compound, system, theory, result
gaseous Ti(C7H13BN)Cl3, "from the crystal with space group P21, 2 formula units per primitive cell", r²SCAN on an unrelaxed geometry taken from a crystal, energy of the S = 1 state relative to the S = 0 state 203 kJ/mol
gaseous Ti(C10H18P3)2 (C10H18P3 has SMILES CC(C)(C)c1p[p-]c(C(C)(C)C)p1), "from the crystal with space group C2221, 2 formula units per primitive cell, an ordered model of a disordered crystal", r²SCAN on an unrelaxed geometry taken from a crystal, energy of the S = 1 state relative to the S = 0 state 21 kJ/mol
gaseous Ti(C5H5)2Cl2, "from the crystal with space group P-1, 4 formula units per primitive cell, hypothetical packing copied from the Zr analogue", r²SCAN on an unrelaxed geometry taken from a crystal, energy of the S = 1 state relative to the S = 0 state 201 kJ/mol
gaseous Ti(C5H5)2(CH3Se)2 (CH3Se has SMILES C[Se-]), "from the crystal with space group P41212, 4 formula units per primitive cell", r²SCAN on an unrelaxed geometry taken from a crystal, energy of the S = 1 state relative to the S = 0 state 155 kJ/mol
"gaseous Zr(C12H17)(C7H7) (C12H17 has SMILES C=C[CH-]C1=CCC2CC1C2(C)C, C7H7 has SMILES C1=CC=C[CH-]C=C1)", "from the crystal with space group P212121, 4 formula units per primitive cell, an ordered model of a disordered crystal", r²SCAN on an unrelaxed geometry taken from a crystal, energy of the S = 1 state relative to the S = 0 state 186 kJ/mol
"gaseous Zr(C6H8B)(C7H7) (C6H8B has SMILES CB1C=C[CH-]C=C1, C7H7 has SMILES C1=CC=C[CH-]C=C1)", "from the crystal with space group Pbca, 8 formula units per primitive cell", r²SCAN on an unrelaxed geometry taken from a crystal, energy of the S = 1 state relative to the S = 0 state 188 kJ/mol
gaseous Ni(C6H14PSe2)2 (C6H14PSe2 has SMILES CC(C)P(=[Se])([Se-])C(C)C), "from the crystal with space group P21/c, 2 formula units per primitive cell", r²SCAN on an unrelaxed geometry taken from a crystal, energy of the S = 1 state relative to the S = 0 state 50 kJ/mol
"gaseous Zr(C8H9)(C7H7) (C8H9 has SMILES C=CCc1ccc[cH-]1, C7H7 has SMILES C1=CC=C[CH-]C=C1)", "from the crystal with space group P21/c, 4 formula units per primitive cell, an ordered model of a disordered crystal", r²SCAN on an unrelaxed geometry taken from a crystal, energy of the S = 1 state relative to the S = 0 state 80 kJ/mol
gaseous Ti(C12H24N3)2Cl2 (C12H24N3 has SMILES CC(C)N=C([N-]C(C)C)N1CCCCC1), "from the crystal with space group P-1, 2 formula units per primitive cell", r²SCAN on an unrelaxed geometry taken from a crystal, energy of the S = 1 state relative to the S = 0 state 225 kJ/mol
gaseous Ni2(C5H5)2(CO)2, "from the crystal with space group P-1, 4 formula units per primitive cell, an ordered model of a disordered crystal", r²SCAN on an unrelaxed geometry taken from a crystal, energy of the S = 1 state relative to the S = 0 state 116 kJ/mol; energy of the S = 2 state relative to the S = 0 state 352 kJ/mol; energy of the S = 3 state relative to the S = 0 state 658 kJ/mol
gaseous Ir(hfac)(C2H4)2, "from the crystal with space group Pnma, 4 formula units per primitive cell, hypothetical packing copied from the Rh analogue", r²SCAN on an unrelaxed geometry taken from a crystal, energy of the S = 1 state relative to the S = 0 state 224 kJ/mol